DFT results

formula; system; theory; remark; result
α-cristobalite SiO2(101) with 4.9 single silanols per nm²; "band of the Hf-O stretch of OH bonded to Hf (mixed with the bend of OH bonded to Hf; the 2nd highest in wavenumber of 3 such; one mode per cell) at the reacting site before the step Hf-O-H* + ZrCl4 → Hf-O-ZrCl3* + HCl (earlier: HfCl4 binds at O-H and loses Cl as HCl, then H2O replaces the grafted group's Cl with OH, releasing HCl (three times)), 1.6 nm² cell"; PBEsol; "not checked against measurements; less sure, as it couples to atoms that were held; rough, from few k-points"; infrared intensity (per cell, summed over both in-plane directions) 83 km/mol
otherwise H-terminated Si(001)-2×1; band of the antisymmetric B-Cl stretch of Cl bonded to B (one mode per cell) at the reacting site after the step BCl3(g) → BCl2* + Cl* (at the two atoms of one dimer (bare Si and bare Si)), 2.4 nm² cell; PBEsol; "not checked against measurements; the product may have lower forms"; infrared intensity (per cell, field normal to the surface) 15 km/mol